DFT results

We ran SevenNet-l3i5 (machine-learned potential) on Ti₃Pd₂PtGe₂Si [Amm2] and found that its heat of formation is -0.79 eV per atom.
We ran rev-vdW-DF2 on C₂F₆O [P2₁/m] and found that its heat of formation is -1.26 eV per atom.